{"compound": "lone Ru adatom on the Ta-alloyed Cu(111) surface, with Ta in 25% of top-layer sites", "method": "PBEsol", "remark": "the same calculation in r2SCAN+rVV10 missed its lab check on metal adatoms; the adatom is metastable, as it's lower once it enters or rearranges the surface; the added element's arrangement is assumed", "atomic adsorption energy with respect to the isolated atom (negative means binding) [eV]": -6.210}
{"compound": "a single Mo adatom on Rh(111) with a quarter monolayer of C", "method": "r2SCAN+rVV10", "remark": "this method missed its lab check on metal adatoms; the slab's magnetism may be an artefact; the added element's arrangement is assumed", "atomic adsorption energy with respect to the isolated atom (negative means binding) [eV]": -6.424}
{"compound": "single Ru adatom on 1 ML pseudomorphic Rh/Ir(111)", "method": "r2SCAN+rVV10", "remark": "this method missed its lab check on metal adatoms; the added element's arrangement is assumed", "atomic adsorption energy with respect to the isolated atom (negative means binding) [eV]": -4.638}
{"compound": "lone Ru adatom on the Ga-alloyed Mo(110) surface, with Ga in 25% of top-layer sites", "method": "r2SCAN+rVV10", "remark": "this method missed its lab check on metal adatoms; the added element's arrangement is assumed", "atomic adsorption energy with respect to the isolated atom (negative means binding) [eV]": -5.700}
{"compound": "individual Rh atom on an uncovered InP(110) substrate", "method": "HSE06+D3(BJ)//r2SCAN+rVV10", "remark": "the same calculation in r2SCAN+rVV10 missed its lab check on metal adatoms; it lies within the top layers, so is no ordinary adatom", "atomic adsorption energy with respect to the isolated atom (negative means binding) [eV]": -3.834}
{"compound": "individual F atom on the (0001) surface of Ru", "method": "RPBE", "remark": "not checked against measurements", "atomic adsorption energy with respect to the isolated atom (negative means binding) [eV]": -3.751}
{"compound": "lone Cu adatom on the Ga-alloyed W(110) surface, with Ga in 25% of top-layer sites", "method": "RPBE", "remark": "the same calculation in r2SCAN+rVV10 missed its lab check on metal adatoms; the added element's arrangement is assumed", "atomic adsorption energy with respect to the isolated atom (negative means binding) [eV]": -2.948}
{"compound": "lone Mo adatom on the Zn-alloyed Ta(110) surface, with Zn in 25% of top-layer sites", "method": "PBEsol", "remark": "the same calculation in r2SCAN+rVV10 missed its lab check on metal adatoms; the added element's arrangement is assumed", "atomic adsorption energy with respect to the isolated atom (negative means binding) [eV]": -5.749}
{"compound": "individual Au atom on the (111) surface of Ni", "method": "RPBE", "remark": "the same calculation in r2SCAN+rVV10 missed its lab check on metal adatoms", "atomic adsorption energy with respect to the isolated atom (negative means binding) [eV]": -2.543}
{"compound": "one Ta atom adsorbed on clean p(2×2)-reconstructed Si(100) with asymmetric dimers", "method": "PBEsol", "remark": "the same calculation in r2SCAN+rVV10 missed its lab check on metal adatoms", "atomic adsorption energy with respect to the isolated atom (negative means binding) [eV]": -7.570}
{"compound": "a single Ru adatom on two layers of pseudomorphic Cu on Co(0001)", "method": "RPBE", "remark": "the same calculation in r2SCAN+rVV10 missed its lab check on metal adatoms; the added element's arrangement is assumed", "atomic adsorption energy with respect to the isolated atom (negative means binding) [eV]": -2.865}
{"compound": "a single Cu adatom on 4H-SiC(0001), with one H on each top Si atom", "method": "HSE06+D3(BJ)//r2SCAN+rVV10", "remark": "the same calculation in r2SCAN+rVV10 missed its lab check on metal adatoms", "atomic adsorption energy with respect to the isolated atom (negative means binding) [eV]": -0.460}
{"compound": "individual Sb atom on the (111) surface of Ag", "method": "r2SCAN+rVV10", "remark": "not checked against measurements", "atomic adsorption energy with respect to the isolated atom (negative means binding) [eV]": -2.693}
{"compound": "lone hafnium adatom on monolayer MoS2", "method": "r2SCAN+rVV10", "remark": "this method missed its lab check on metal adatoms; the adatom is metastable, as it's lower once it enters or rearranges the surface", "atomic adsorption energy with respect to the isolated atom (negative means binding) [eV]": -2.996}
{"compound": "individual Mo atom on an uncovered GaN(10-10) substrate", "method": "PBEsol", "remark": "the same calculation in r2SCAN+rVV10 missed its lab check on metal adatoms; the adatom is metastable, as it's lower once it enters or rearranges the surface", "atomic adsorption energy with respect to the isolated atom (negative means binding) [eV]": -3.341}
{"compound": "a single Al adatom on Al(111) with Si in a quarter of its top layer", "method": "PBEsol", "remark": "the same calculation in r2SCAN+rVV10 missed its lab check on metal adatoms; the added element's arrangement is assumed", "atomic adsorption energy with respect to the isolated atom (negative means binding) [eV]": -3.220}
{"compound": "isolated Mg adatom on the clean, Ti-terminated TiN(111) surface", "method": "r2SCAN+rVV10", "remark": "this method missed its lab check on metal adatoms; the program warned about an electronic state; the slab's magnetism may be an artefact", "atomic adsorption energy with respect to the isolated atom (negative means binding) [eV]": -2.185}